- tetragonal Ti$_{3}$Rh$_{2}$Au [P4/mmm], Nb$_{Ti}$ (next to 8 Rh and 4 Ti), 1 out of 12: DFT (r2SCAN) (remark: doubtful) substitution energy 1.20 eV
- Nb2W2SeTe7 [P3m1], Sb substituting for Te (site 6 of 7), 1 in 21: DFT (LDA) (remark: doubtful: it includes the strain energy of another functional's geometry) substitution energy 1.31 eV
- Cu2ZnSiSSe3 [Cm], Ga substituting for Zn, 1 in 4: SevenNet-0 (machine-learned potential) substitution energy 0.41 eV
- tetragonal BaIr$_{4}$Si$_{4}$ [I4/m], Sb$_{Si}$, 1 out of 12: hybrid DFT (HSE06) substitution energy 2.11 eV
- cubic Mg$_{2}$Si, S$_{Si}$, 1 out of 16: hybrid DFT (HSE06) (remark: doubtful: it includes the strain energy of another functional's geometry) substitution energy -0.73 eV
- monoclinic ordered Ga$_{0.125}$Al$_{0.875}$P$_{0.375}$As$_{0.625}$ [Pm], Zn$_{Al}$ (site 6 of 7), 1 out of 14: DFT-PBEsol substitution energy 1.26 eV
- rhombohedral Ta$_{7}$Ir$_{6}$ [R$\bar{3}$m], Zr$_{Ta}$ (15-fold site), 1 out of 28: MACE-MPA-0 (machine-learned potential) substitution energy -0.50 eV
- tetragonal Ca$_{2}$MgPd$_{4}$Sb$_{3}$ [P$\bar{4}$m2], Cd$_{Ca}$, 1 out of 8: hybrid DFT (HSE06) (remark: doubtful: it includes the strain energy of another functional's geometry) substitution energy 2.66 eV